orthorhombic ordered Sc₀.₂₅In₀.₅Al₀.₂₅N (Amm2), Cd substitutional on Sc, 1 out of 4 / PBEsol / net μ_spin per cell 1 μ_B / largest single-site spin moment (m_max) 0.189 μ_B
monoclinic Sr₂HgO₂Br₂ (C2/m), neutral vacant Hg site, simulation box of 28 atoms / PBEsol / net μ_spin per cell 2 μ_B / largest single-site spin moment (m_max) 0.721 μ_B